With r²SCAN, we obtain for the (103) face of CuNaTe2 in P4/nmm an E_surf of 0.2 J/m2.
Calculations on the (31-1) surface of Zr4N3 in C2/m with r²SCAN yield an E_surf of 1.6 J/m2.
With r²SCAN, we obtain for the (11-2) face of NiZr2Ge in P21/m (NM calculation) an E_surf of 1.6 J/m2.
With r²SCAN, we obtain for the (3-1-21) surface of TiNb3O6 in R-3 an E_surf of 1.1 J/m2.
With r2SCAN+rVV10, we obtain for the (112) face of Al9Ni2Mg3 in Immm (NM calculation) an E_surf of 1.2 J/m2.
Calculations on the (22-1) face of Ti7Mg16PbO32 in C2 with r²SCAN yield an E_surf of 1.2 J/m2.
Calculations on the (100) surface of LiLa2RuO6 in P21/c with r²SCAN yield an E_surf of 1.1 J/m2.
Calculations on the (105) face of InZn4Sm5 in P4/mmm with r²SCAN yield an E_surf of 1.0 J/m2.
Calculations on the (10-10) face of ReTiSi in P-62m with r²SCAN yield an E_surf of 3.1 J/m2.
With r²SCAN, we obtain for the (100) face of Sn3Pd2Ce in Pbcm an E_surf of 0.9 J/m2.
Calculations on the (110) surface of KAu4Sn2 in I-4c2 with r²SCAN yield an E_surf of 0.5 J/m2.
Calculations on the (021) surface of Hf3SnC in Cmcm with GGA-PBEsol yield an E_surf of 2.1 J/m2.
With r2SCAN+rVV10, we obtain for the (0001) face of CuSiSbTe in R3m an E_surf of 0.5 J/m2.
With r2SCAN+rVV10, we obtain for the (010) face of ThY3Sb4 in Cmmm an E_surf of 0.8 J/m2.
Calculations on the (0001) face of γ-pentaniobium trisilicide with GGA-PBEsol yield an E_surf of 2.2 J/m2.
Calculations on the (010) face of ZrAsSe in Immm with r²SCAN yield an E_surf of 0.6 J/m2.